Calculated properties

With r2SCAN, we obtain for Ca3YV4O12 (010) in Pm, No. 6 (Ca2O2-terminated, with 2 O beneath) a vacuum work function of 2.26 eV.
Calculations on NdCoSi3 (101) in I4mm, No. 107 (Si-terminated, with Si and Co beneath) with r2SCAN yield a vacuum work function of 4.78 eV.
Calculations on Sc3NiC4 (100) in Immm, No. 71 (Sc3NiC4-terminated, with Sc3NiC4 beneath) with r2SCAN yield a vacuum work function of 3.88 eV.
Calculations on GdGa (110) in Cmcm, No. 63 (Gd-terminated, with Ga beneath) with r2SCAN yield a vacuum work function of 2.40 eV.
Calculations on Ti3TaC4 (201) in Cmmm, No. 65 (Ti3TaC4-terminated, with Ti3TaC4 beneath) with r2SCAN yield a vacuum work function of 4.00 eV.
Calculations on B2 HfRu (111) (Ru-terminated, with Hf beneath) with r2SCAN yield a vacuum work function of 4.12 eV.
With r2SCAN, we obtain for the (001) surface of L10 PtZn in P4/mmm (ending in half a plane of Zn over Pt) a vacuum work function of 4.14 eV.
With r2SCAN, we obtain for the (011) surface of Ti3B4 in Immm (ending in half a plane of Ti over Ti and B) a vacuum work function of 3.50 eV.